## the reaction Ru(acac)(CO)* → Ru(CO)* + acac* on Ru(0001), acac: acetylacetonate
harmonic transition-state theory on r2SCAN+rVV10//rev-vdW-DF2 results
remark: the same calculation in rev-vdW-DF2 missed its lab check on barriers; DFT didn't follow the whole path
log10 of the forward rate constant in s⁻¹ at 200 °C: 5.7
log10 of the forward rate constant in s⁻¹ at 300 °C: 6.6
log10 of the forward rate constant in s⁻¹ at 400 °C: 7.3
log10 of the site-normalized backward rate constant in s⁻¹ at unit coverages, 300 °C: 8.5

## reaction Mo((CH3)3CN)(N(CH3)2)2* → Mo(N(CH3)2)2* + (CH3)3CN* on Mo(110)
harmonic transition-state theory on rev-vdW-DF2 results
remark: this method missed its lab check on barriers; the saddle has no imaginary mode on a rigid slab
log10 of the forward rate constant in s⁻¹ at 200 °C: 5.2
log10 of the forward rate constant in s⁻¹ at 300 °C: 6.5
log10 of the forward rate constant in s⁻¹ at 400 °C: 7.4
log10 of the site-normalized backward rate constant in s⁻¹ at unit coverages, 300 °C: -3.1

## splitting of surface-bound NH into hydrogen and nitrogen adatoms on the (111) face of rhodium precovered with 13.9 fluorine atoms per square nanometer, 1.01 nm² surface supercell
harmonic transition-state theory on rev-vdW-DF2 results
remark: this method missed its lab check on clean surfaces' barriers
log10 of the forward rate constant in s⁻¹ at 200 °C: -6.4
log10 of the forward rate constant in s⁻¹ at 300 °C: -2.9
log10 of the forward rate constant in s⁻¹ at 400 °C: -0.5

## the reaction SiCl3I* → SiCl3* + I* on Co/Si-terminated CoSi(100)
harmonic transition-state theory on optB88-vdW//rev-vdW-DF2 results
remark: the same calculation in rev-vdW-DF2 missed its lab check on barriers
log10 of the forward rate constant in s⁻¹ at 200 °C: 11.1
log10 of the forward rate constant in s⁻¹ at 300 °C: 11.3
log10 of the forward rate constant in s⁻¹ at 400 °C: 11.5
log10 of the site-normalized backward rate constant in s⁻¹ at unit coverages, 300 °C: -0.9
log10 of the reaction probability per incident gas molecule at 300 °C: 0.0

## cyclo[CCHCH(O)CHCHCH]_ad → CHCHCHCCHCHO_ad on the (111) surface of Ir
harmonic transition-state theory on optB88-vdW//rev-vdW-DF2 results
remark: the same calculation in rev-vdW-DF2 missed its lab check on barriers
log10 of the forward rate constant in s⁻¹ at 200 °C: 3.6
log10 of the forward rate constant in s⁻¹ at 300 °C: 5.3
log10 of the forward rate constant in s⁻¹ at 400 °C: 6.6
log10 kr (s⁻¹) for the reverse reaction at 300 °C: 0.1

## O atom transfer from adsorbed MoO2I2 to the Si-terminated (112) surface of tetragonal MoSi2, leaving MoOI2*
harmonic transition-state theory on r2SCAN+rVV10//rev-vdW-DF2 results
remark: the same calculation in rev-vdW-DF2 missed its lab check on barriers; the surface itself rearranges
log10 of the forward rate constant in s⁻¹ at 200 °C: 8.9
log10 of the forward rate constant in s⁻¹ at 300 °C: 9.5
log10 of the forward rate constant in s⁻¹ at 400 °C: 10.0
log10 of the site-normalized backward rate constant in s⁻¹ at unit coverages, 300 °C: 3.2
log10 of the reaction probability per incident gas molecule at 300 °C: 0.0

## the reaction WH(Cp)* → WH* + (Cp)* on W(110)
harmonic transition-state theory on RPBE//rev-vdW-DF2 results
log10 of the forward rate constant in s⁻¹ at 200 °C: 1.2
log10 of the forward rate constant in s⁻¹ at 300 °C: 3.1
log10 of the forward rate constant in s⁻¹ at 400 °C: 4.4
log10 of the site-normalized backward rate constant in s⁻¹ at unit coverages, 300 °C: 10.7

## SiCl2F2(a) → SiCl2F(a) + F(a) on the Si-terminated (111) face of TiSi2, Strukturbericht C54
harmonic transition-state theory on rev-vdW-DF2 results
remark: this method missed its lab check on barriers; DFT didn't follow the whole path
log10 of the forward rate constant in s⁻¹ at 200 °C: 4.9
log10 of the forward rate constant in s⁻¹ at 300 °C: 6.1
log10 of the forward rate constant in s⁻¹ at 400 °C: 7.0
log10 of the site-normalized backward rate constant in s⁻¹ at unit coverages, 300 °C: 3.4
log10 of the reaction probability per incident gas molecule at 300 °C: -7.6